First-principles data

trigonal InSnNb2S4 [P3m1]; r2SCAN+rVV10; magnetic moment: 0.00 μB per atom
rhombohedral ordered InTe0.5Se2.5 [R3m]; r2SCAN+rVV10; magnetic moment: 0.00 μB per atom
triclinic CuSc23Se24S24 [P1]; r²SCAN; magnetic moment: 0.00 μB per atom
Ba2GaTaO6 [P-3m1]; r²SCAN; magnetic moment: 0.00 μB per atom
monoclinic Ta12Au6N5 [C2/m]; r²SCAN; magnetic moment: 0.00 μB per atom
monoclinic SrCa2GeS4 [Cm]; r²SCAN; magnetic moment: 0.00 μB per atom
Ti3NbN4 [I4/mmm]; r²SCAN; magnetic moment: 0.00 μB per atom
monoclinic ferric niobate [Cc]; HSE; magnetic moment: 0.00 μB per atom
rhombohedral Li3Ta5V3Fe3Co5Si8 [R3m]; r²SCAN; magnetic moment: 0.00 μB per atom
hexagonal diboron trioxide [P63/m]; r²SCAN; magnetic moment: 0.00 μB per atom
cubic ordered RaHf0.5Ti0.5O3 [Fm-3m]; r²SCAN; magnetic moment: 0.00 μB per atom
trigonal ScTi4N4 [P-3m1]; r²SCAN; magnetic moment: 0.00 μB per atom
hexagonal Mn3Sn; r²SCAN; magnetic moment: 0.00 μB per atom
tetragonal PrPaO4 [I41/amd]; r²SCAN (remark: 4f moments left out); magnetic moment: 0.00 μB per atom
Ta3Ir12Ge2 [C222]; r²SCAN; magnetic moment: 0.00 μB per atom
Gd3BiO6 [C2/m]; r²SCAN (remark: the magnetic order is undecided); magnetic moment: 0.23 μB per atom